[PBE0-D3(BJ)//ωB97X-D3(BJ)] gas-phase ligand exchange TiCpCl3 + Al(CH3)3 → Ti(CH3)CpCl2 + Al(CH3)2Cl (remark: not checked against measurements): H(TS) − ΣH(isolated starting reactants) at 298 K for step 1 of 2 on the singlet path = -6.3 kJ/mol
[PBE0-D3(BJ)//ωB97X-D3(BJ)] gas-phase ligand exchange between WF6 and BCl3 to form WClF5 and BCl2F (remark: not checked against measurements): H(TS) − ΣH(isolated starting reactants) at 298 K for step 2 of 2 on the singlet path = 62.6 kJ/mol
[PW6B95-D3(BJ)//ωB97X-D3(BJ)] gas-phase silylation RhCp(CO)2 + SiH4 → Rh(SiH3)(CO)2 + CpH (remark: not checked against measurements; a lower saddle may exist): H(TS) − ΣH(isolated starting reactants) at 298 K for step 1 of 2 on the singlet path = 132.4 kJ/mol
[PW6B95-D3(BJ)//ωB97X-D3(BJ)] oxygen atom transfer between CuCl and N2O to give CuOCl and N2 in the gas phase (remark: the same calculation in ωB97M-V missed its lab check on activation energies): enthalpy of the transition state at 298 K relative to the separated reactants for step 2 of 2 on the triplet pathway = 147.1 kJ/mol